monoclinic Ag6Au2Te3S [C2] was studied in HSE06 hybrid DFT, where its theoretical least direct gap equals 0.71 eV.
triclinic RuNbO5 [P-1] was studied in r2SCAN+rVV10, where its theoretical least direct gap equals 0.88 eV.
Within HSE06 hybrid DFT, orthorhombic (KrF2)(ClF5) [P2_12_12_1] is found to have a theoretical least direct gap of 5.15 eV.
Within r2SCAN+rVV10, Hf2Se5 [Cmcm] is found to have a theoretical least direct gap of 0.92 eV.